DFT results

gaseous AlCl(OMe), name: chloro(methoxo)aluminium; PBE0-D3(BJ)//ωB97X-D3(BJ) (remark: not checked against measurements); vertical IE: 8.70 eV; adiabatic ionisation potential (AIP): 7.44 eV; VEA: 1.38 eV; electron affinity (adiabatic): 1.85 eV; negative-ion vertical detachment energy: 2.34 eV
zinc-blende GaAs [F-43m], vacancy of Ga, charge -1, spin 1, about C3v symmetry, nucleus: Ga with 4 As at 2.45 to 2.46 Å, 4.86 Å from the atom with the most spin, mean of 3 alike; r2SCAN on HSE06 geometries (remark: probably depends on the cell's size); spin-up minus spin-down electron count in the atom's Voronoi cell: -0.001 electrons
gas-phase reaction BMe2(SH) → BMe2 + SH; a collision-limit estimate on ωB97M(2)//PBE0-D3(BJ) (remark: not checked against measurements); common logarithm of an upper bound on the high-pressure-limit rate constant in s⁻¹ at 200 °C: -32.5; common logarithm of an upper bound on the high-pressure-limit rate constant in s⁻¹ at 300 °C: -23.6; common logarithm of an upper bound on the high-pressure-limit rate constant in s⁻¹ at 400 °C: -17.4
diamond-cubic Ge [Fd-3m], Rh on Ge's site; DD-RSH-CAM (remark: an unsure finite-size correction; unreliable, as a larger cell changes the relaxation energy greatly; this method missed its lab check on levels); mean phonon energy of the q → q − 1 electron-capture transition with q = 0: 17 meV
Al(CH3)Br2* on Mo(111); rev-vdW-DF2; ΔZPE_ads: -0.01 eV; Bader charge on the adsorbate (net): -0.46 e; work-function difference between the surface with and without the adsorbate, one adsorbate per 1.2 nm²: 0.07 eV; highest adsorbate normal-mode frequency (harmonic approximation): 2986 cm-1
zinc-blende AlP [#216], Cu_i center, [defect] = 1×10²⁰ cm⁻³, q = +1, ignoring scattering from mobile carriers; r2SCAN + T-matrix and Boltzmann transport (remark: this method missed its lab check on dopants that give free carriers; the defect's scattering is probably a little low); phonon thermal conductivity at 300 K with mean free paths limited to 20 nm by boundary scattering: 11.2 W m-1 K-1; phonon thermal conductivity at 300 K with mean free paths limited to 100 nm by boundary scattering: 22.0 W m-1 K-1; phonon thermal conductivity at 300 K with mean free paths limited to 1000 nm by boundary scattering: 34.1 W m-1 K-1
Si0.5Ge0.5(100), with OH on each dimer's Si and H on its Ge, on alternate sides of the row, reaction O-H* + HfCl4 → O-HfCl3* + HCl (first ligand exchange), A = 1.22 nm² per surface cell; ωB97M-V//r2SCAN+rVV10 (remark: r2SCAN+rVV10 missed its lab check on barriers; one random arrangement of the alloy); transition-state energy relative to the adsorbed state: 0.90 eV; relative energy of the transition state (zero = separated reactants): -0.43 eV; Ea,rev (from adsorbed products): 0.46 eV; effective energy barrier including the desorption step (largest climb from any state to any later state): 0.90 eV
AlCl* + H* → Al* + HCl* on Al/Sc-terminated Al3Sc(111); RPBE//rev-vdW-DF2 (remark: only an estimate, as no saddle converged; the top lies below the separated reactants or products); E_act vs. separately adsorbed reactants: 1.83 eV
elementary step Al(C2H5)I2* + * → Al(C2H5)I* + I* on Al3Ti(110) with Al termination; harmonic transition-state theory on r2SCAN+rVV10//rev-vdW-DF2 (remark: the same calculation in rev-vdW-DF2 missed its lab check on barriers); lg(k_fwd/s⁻¹) at 200 °C: 12.0; lg(k_fwd/s⁻¹) at 300 °C: 12.0; lg(k_fwd/s⁻¹) at 400 °C: 12.1; common logarithm of the rate constant of the back reaction in s⁻¹ per site, at 300 °C and unit coverages: 11.8; log10 of the reactive sticking coefficient at 300 °C: 0.0
gas-phase DEA reaction SiH(NiPr2) + e⁻ → Si(NiPr2)⁻ + H; r2SCAN-D4//ωB97X-D3(BJ) (remark: not checked against measurements; a ground state's spin is unsure); 0 K thermochemical limit for the reaction: 2.78 eV
unimolecular decomposition GaFBr⁻ → F⁻ + GaBr in vacuum; ωB97M-V//ωB97X-D3(BJ) (remark: not checked against measurements); dissociation energy (T = 0 K): 2.83 eV
the reaction SiH3SiHSiH3* → SiH3SiH* + SiH3* on Ru/Si-terminated CsCl-type RuSi(110); harmonic transition-state theory on r2SCAN+rVV10//rev-vdW-DF2 (remark: the same calculation in rev-vdW-DF2 missed its lab check on barriers; a bond is so stretched that an adsorbate may be little more than its pieces; the surface itself rearranges; only an estimate, as no saddle converged); lg(k_fwd/s⁻¹) at 200 °C: 4.9; lg(k_fwd/s⁻¹) at 300 °C: 6.2; lg(k_fwd/s⁻¹) at 400 °C: 7.1; common logarithm of the rate constant of the back reaction in s⁻¹ per site, at 300 °C and unit coverages: 5.8
a single Pt adatom on bare TaC(100), unreacted with the surface; GGA-PBEsol (remark: the same calculation in r2SCAN+rVV10 missed its lab check; the program warned about an electronic state); atomic binding energy to the surface, referenced to the atom in vacuum (positive if bound): 5.40 eV
hydroxylated alpha-Al2O3 (0001) carrying 15.3 × 10¹⁴ bridging OH/cm², band of the O-H stretch of hydrogen-bonded OH bonded to two Al (the lower in wavenumber of 2 such; one mode per cell) at the reacting site after the step O-H* + Hf(OMe)4 → O-Hf(OMe)3* + MeOH, in-plane cell area of 1.4 nm²; rev-vdW-DF2 (remark: the product may have lower forms); mean length of the bonds involved in the stretch: 0.998 Å
wurtzite AlN [#186], Nb_Al center; DD-RSH-CAM; Nb–N nearest-neighbour bond length for charge +2: 1.92 Å; Nb dopant offset from the lattice site at q = +2: 0.05 Å; Nb–N nearest-neighbour bond length for charge +1: 1.95 Å; Nb dopant offset from the lattice site at q = +1: 0.16 Å; Nb–N nearest-neighbour bond length for charge 0: 2.05 Å; Nb dopant offset from the lattice site at q = 0: 0.25 Å
surface dissociation step SiH2F2* + * → SiHF2* + H* on Co/Si-terminated CoSi(100); r2SCAN+rVV10//rev-vdW-DF2 (remark: not checked against measurements; the slab's lower magnetic state isn't used); ΔE_rxn (species adsorbed separately): -0.34 eV
Ru(0001) with no preadsorbed species, band of the Ru-C stretch of CH bonded to two C and Ru (mixed with the Ru-N stretch of NH bonded to C and Ru; the lower in wavenumber of 2 such; one mode per cell) at the reacting site after the step aniline → NHPh* + H* (aniline dissociates at a bond to H), in-plane cell area of 1.0 nm²; GGA-PBEsol (remark: such values missed their lab check in r2SCAN+rVV10; the product may have lower forms); ω_harm: 473 cm-1
HfZrO4 [Pc], In migration by the interstitial mechanism, an ordered alloy, path: the lowest for long-range travel along one line, charge +1; HSE (remark: a rival form or path lies close; not checked against measurements); lowest principal value of the elastic dipole difference, saddle point minus orientation-averaged ground state (positive = expansive): 1.0 eV; intermediate principal value of the saddle-point elastic dipole tensor relative to the orientation-averaged ground state (positive = expansive): 1.8 eV; maximum eigenvalue of the elastic dipole difference P_saddle − ⟨Pgs⟩, with ⟨ ⟩ the average over orientations (positive = expansive): 16.3 eV
the reaction MoO2Cl2* → MoO2Cl* + Cl* on Mo/N-terminated β-Mo2N(001); harmonic transition-state theory on r2SCAN+rVV10//rev-vdW-DF2 (remark: the same calculation in rev-vdW-DF2 missed its lab check on barriers; it probably has a faster way to split); lg(k_fwd/s⁻¹) at 200 °C: 9.1; lg(k_fwd/s⁻¹) at 300 °C: 9.7; lg(k_fwd/s⁻¹) at 400 °C: 10.2; common logarithm of the rate constant of the back reaction in s⁻¹ per site, at 300 °C and unit coverages: 12.4; log10 of the reactive sticking coefficient at 300 °C: 0.0
amorphous In-Ga-Zn oxide (In:Ga:Zn = 2:1:2), Ga atom (bonded to 5 O; 3.94 Å from the defect) at interstitial H (charge +1; as a hydroxyl; nearest metals In at 2.5 Å, Zn at 2.7 Å, In at 2.8 Å, Ga at 2.9 Å and In at 3.1 Å); r²SCAN (remark: not checked against measurements; a learned potential made the glass; without the cell's charged background, about 0.2 eV higher per unit of positive charge; with the core hole its sign may differ); initial-state contribution to the Ga 1s binding energy shift from the average over Ga atoms in the defect-free film: -0.17 eV; Ga 1s BE shift (initial state only, same atom, defective minus pristine): 0.08 eV
oxygen interstitial (O_i) in a-InGaZnO4 quenched at a rate of 270 K/ps, at a site where it rests at charge 0 as a peroxide ion, with O bonded to Zn at 2.00 Å, In at 2.07 Å, Ga at 2.30 Å, and O bonded to Ga at 1.95 Å, In at 2.31 Å, In at 2.56 Å; HSE06 (relaxed in HSE06) (remark: a learned potential made the glass; not checked against measurements, and a related check on crystals missed; one site in one model; includes a lasting rearrangement of the glass); (-/2-) CTL below the CBM: 1.35 eV; (0/2-) CTL above the VBM: 1.60 eV; (-/2-) CTL above the VBM: 1.31 eV
gas-phase reaction PdMe2(PMe3)2 → PdMe(PMe3)2 + Me; r2SCAN-D4//PBE0-D3(BJ) (remark: not checked against measurements); bond strength as the dissociation enthalpy at T = 298 K: 215.7 kJ/mol
AlI3(ads) on (Al,Ir)-terminated IrAl(110) with Cl preadsorbed at 7.8 nm⁻², in-plane cell area 1.02 nm²; optB88-vdW//rev-vdW-DF2 (remark: the same calculation in rev-vdW-DF2 missed its lab check on clean surfaces; the layer rearranges into a higher form than its reference, and a lower one may exist; it may split as it lands; it binds differently on the clean surface); change in adsorbate binding energy from the clean surface (positive = weakened, negative = strengthened): 2.33 eV
one Co interstitial in hydrogenated amorphous silicon carbide, a-SiC:H, at 42% H, charge +2, Fermi level at the gap centre, ⟨lowest-energy site⟩ averaged over the simulation cells; r²SCAN (remark: not checked against measurements; the glass is a bond-switching model; charge or spin leaves the guest in some cells); incorporation energy with respect to bulk Co: 4.14 eV; E_sol (ref. free Co atom): -0.49 eV
CH3NCH(O)O adsorbed on Cu(111); optB88-vdW//rev-vdW-DF2 (remark: the same calculation in rev-vdW-DF2 missed its lab check; some starts fell apart, so it may be short-lived); ΔE_form (ref. CH4(g), NH3(g), H2O(g), H2(g)): 3.84 eV
SiO2(101) (α-cristobalite, 4.9 single silanols/nm²), band of the O-H stretch of hydrogen-bonded OH bonded to Si (the higher in wavenumber of 2 such; one mode per cell) at the reacting site after the step O-SiH3* + H2O → O-SiH2(OH)* + H2 (earlier: SiH3(NiPr2) binds at O-H and loses NiPr2 as HNiPr2), in-plane cell area of 1.6 nm²; rev-vdW-DF2 (remark: the product may have lower forms); mean length of the bonds involved in the stretch: 0.984 Å
Ge (Fd-3m) with C on 3.12% of the Ge sites (1.4×10²¹ cm⁻³), periodic array of neutral dopants, at the undoped r2SCAN lattice, no spin-orbit coupling, conduction band edge taken at L; TASK on r2SCAN geometries (remark: not checked against measurements); host-band free-carrier count per dopant: 0.00
Si2N2O [#36], V_N center, charge 0, spin 1/2, about C1 symmetry, nucleus: N with 3 Si at 1.71 to 1.73 Å, 1.72 Å from the atom with the most spin; r2SCAN on HSE06 geometries (remark: a lower, rearranged state exists; the state is in doubt; in a test radical the isotropic part was over 25% off the all-electron value); isotropic hyperfine parameter A_iso of ¹⁴N: 19.4 MHz; axial part b of the ¹⁴N hyperfine interaction (A∥ = a_iso + 2b): 1.87 MHz
gas-phase reaction HN(CH3)2 + Si(OH)3(Si(OH)3) → SiH(OH)3 + Si(OH)3(N(CH3)2), second reactant: a molecular model of an oxygen vacancy, which is an Si-Si bond; surface modeled: silica; ωB97X-D3(BJ); molar entropy of the transition structure for elementary step 1 of 2 on the singlet PES relative to the separated reactants (298 K, 1 bar): -199.8 J/(mol K); zero-point vibrational energy (ZPVE) of the transition state relative to the separated reactants for singlet step 1 of 2: 13.0 kJ/mol
e + TaCl5(PH3) → PH3 + TaCl5+ + 2e (dissociative ionization, gas phase); r2SCAN-D4//ωB97X-D3(BJ) (remark: not checked against measurements); 0 K thermochemical limit for the reaction: 10.67 eV
antipolar Pbca-HfO2 with 3.12% of the host cations replaced by strontium and 1.56% of the oxygen sites left vacant to compensate, coherent with the (001) plane of the polar phase at 0% biaxial strain, in its own most stable orientation, one SQS supercell (Hf31SrO63); r²SCAN (remark: not checked against measurements); shortest cell edge in the pseudocubic setting: 5.035 Å; median of the three pseudocubic lattice parameters: 5.080 Å; longest pseudocubic lattice constant: 5.259 Å
H_i defect in amorphous In-Ga oxide, cation ratio In:Ga = 1:5, 180-atom model no. 4; DD-PBE0 (remark: a learned potential made the glass; not checked against measurements); charge transition level ε(+1/-1) below the CBM using the lowest-energy site of each charge state (-1 state restricted to the hydride): 0.22 eV; CTL (+1/-1) depth from the CBM, most stable site at each charge: 0.29 eV